- zinc-blende SiC, P dopant on a Si site complexed with a vacancy on the C sublattice, 3C polytype, charge +2, spin 1/2, about C3v symmetry, nucleus: Si with 3 C at 1.84 to 1.86 Å, 3.27 Å from the atom with the most spin, mean of 3 alike: r2SCAN on HSE06 geometries Voronoi atomic spin population ρ 0.081 electrons
- baddeleyite-type HfO₂, C dopant on an O site complexed with a Ta dopant on a Hf site, charge +2, spin 1/2, on the O site with 3 Hf at a mean 2.08 Å, about C1 symmetry, nucleus: Hf with 7 O at 2.03 to 2.24 Å, 3.11 Å from the atom with the most spin: PBEsol on HSE06 geometries Voronoi atomic spin population ρ 0.012 electrons